Calculated properties

Crystal  Space group  Method  Result
CdNi₃O₄  Pm3̄n  r2SCAN  length of lattice vector a 5.419 Å; crystallographic density Dx 7.356 g/cm³; ⟨dNN⟩ 1.970 Å; mean interatomic distance between cadmium and its 8 nearest neighbouring atoms 2.347 Å
Ca₃Mg₂Ag  C2/m  r2SCAN  length of lattice vector a 5.449 Å; unit-cell parameter b 16.31 Å; lattice parameter c 7.845 Å